Rh(acac)(cod) adsorbed on Rh(111) precovered with 2.5 CH3 per nm², 1.57 nm² cell, acac: acetylacetonate, cod: 1,5-cyclooctadiene / rev-vdW-DF2 (remark: the layer rearranges into a higher form than its reference, and a lower one may exist; the search may have missed a lower arrangement of the layer) / shortest bond between an Rh atom of the adsorbate and an Rh atom of the surface 3.03 Å / minimum bond length from adsorbed-species carbon to surface rhodium 2.15 Å / minimum bond length from adsorbed-species oxygen to surface rhodium 2.09 Å / maximum C-C bond length within the adsorbate 1.54 Å / r<sub>max</sub>(Rh–O), adsorbate-internal bonds 2.12 Å / r<sub>max</sub>(C–O), adsorbate-internal bonds 1.39 Å